{"formula": "TiS2 (titanium disulfide)", "sg": "P-3m1", "case": "+1.5% biaxial strain parallel to (0001)", "xc": "PW91", "remark": "doubtful", "mean density of states in a window of roughly ±0.2 eV centred on E_F [states/eV per atom]": 0.155}
{"formula": "Al4N3P", "sg": "P-43m", "xc": "r²SCAN", "shear modulus (VRH average) [GPa]": 96.35, "Young's modulus E in the Hill approximation [GPa]": 241.3, "elastic constant C11 [GPa]": 243.5, "elastic constant C12 [GPa]": 122.0, "elastic constant C44 [GPa]": 131.2, "ν_H": 0.252}
{"formula": "HfSnSi2O8", "sg": "I-4m2", "xc": "GGA-PBE", "E_form [eV/atom]": -2.59}
{"formula": "α-titanium nitride bromide", "sg": "Pmmn", "xc": "HSE", "calculated direct gap E_g,dir [eV]": 1.601}